Calculated properties

Task: estimate the DFT (PBEsol) result for ZrMo2O8 (space group C2/c) (-2.25% uniaxial strain along [001]).
Answer: low-frequency dielectric constant 13.2

Task: estimate the DFT (PBEsol) result for Mg$_{2}$ZrS$_{2}$O$_{2}$ (space group Cm).
Answer: low-frequency dielectric constant 13.4

Task: estimate the DFT (PBEsol) result for Ba2SnO4 (space group Fddd).
Answer: low-frequency dielectric constant 11.1

Q: What does r2SCAN meta-GGA give for BaTiP$_{2}$S$_{8}$ (space group P$\bar{3}$) (+4.5% biaxial strain in (0001), no Poisson relaxation) (remark: doubtful)?
A: The low-frequency dielectric constant is 33.3.

Q: What does DFT (PBEsol) give for ammonium chloride phase III?
A: The low-frequency dielectric constant is 6.8.
Experiment gives NH4Cl (solid, Pm-3m) a static permittivity of 6.9 (298 K, at 700 kHz).

Q: What does r2SCAN meta-GGA give for lithium bromide (space group P4$_{2}$/mnm)?
A: The low-frequency dielectric constant is 4.5.
In experiments on LiBr (Fm-3m), the static permittivity is 13.33.

Q: What does r2SCAN meta-GGA give for Sc$_{2}$CdO$_{4}$ (space group R3m) (same cell size and shape as Sc$_{2}$ZnO$_{4}$)?
A: The low-frequency dielectric constant is 15.4.

Task: estimate the DFT (PBEsol) result for Rb$_{3}$NbSeTe$_{3}$ (space group R3m) ((0001) in-plane biaxial strain of -1.2%) (remark: doubtful).
Answer: low-frequency dielectric constant 9.2

Task: estimate the DFT (PBEsol) result for Rb$_{2}$GaF$_{5}$ (space group P4/mmm) (same cell size and shape as K$_{2}$GaF$_{5}$).
Answer: low-frequency dielectric constant 5.2

Task: estimate the r²SCAN+D3(BJ)-ATM result for bismuth arsenate (space group I4$_{1}$/a).
Answer: low-frequency dielectric constant 31.2

Q: What does DFT (PBEsol) give for SbInSe$_{3}$ (space group R3c) (remark: doubtful)?
A: The low-frequency dielectric constant is 47.9.

Q: What does r2SCAN meta-GGA give for potassium tin tribromide (space group R3c)?
A: The low-frequency dielectric constant is 10.7.

Q: What does DFT (PBEsol) give for barium oxide (space group P6$_{3}$/mmc)?
A: The low-frequency dielectric constant is 27.4.
In experiments on BaO (Fm-3m), the static permittivity is 32.8.

Task: estimate the DFT (PBEsol) result for Li$_{4}$BaAs$_{2}$ (space group R$\bar{3}$m) (remark: doubtful).
Answer: low-frequency dielectric constant 20.1

Task: estimate the DFT (PBEsol) result for Cu$_{4}$TiTeS$_{3}$ (space group Cm).
Answer: low-frequency dielectric constant 12.2

Q: What does DFT (PBEsol) give for AgZn$_{2}$AlSe$_{4}$ (space group I$\bar{4}$2m) (remark: doubtful)?
A: The low-frequency dielectric constant is 10.2.

Q: What does DFT (PBEsol) give for MgZnPoTe (space group Cc) (remark: doubtful)?
A: The low-frequency dielectric constant is 11.0.

Q: What does r2SCAN meta-GGA give for Cs$_{2}$Li$_{4}$Br$_{5}$Cl (space group I$\bar{4}$2m)?
A: The low-frequency dielectric constant is 5.7.

Q: What does r2SCAN meta-GGA give for KNa2PO3S (space group Cm)?
A: The low-frequency dielectric constant is 6.5.

Task: estimate the DFT (PBEsol) result for Ba4S3Se (space group Pm-3m).
Answer: low-frequency dielectric constant 15.2

Q: What does r2SCAN meta-GGA give for magnesium hexafluorosilicate (space group Fm$\bar{3}$m)?
A: The low-frequency dielectric constant is 4.2.

Q: What does r2SCAN meta-GGA give for LaLu$_{3}$N$_{2}$Se$_{2}$F$_{2}$ (space group Cm) ((010) in-plane biaxial strain of -0.5%)?
A: The low-frequency dielectric constant is 14.6.

Q: What does r2SCAN meta-GGA give for MgSc$_{2}$HfO$_{6}$ (space group R$\bar{3}$)?
A: The low-frequency dielectric constant is 15.6.

Q: What does r2SCAN meta-GGA give for Sb3AsN4O4 (space group P1)?
A: The low-frequency dielectric constant is 7.4.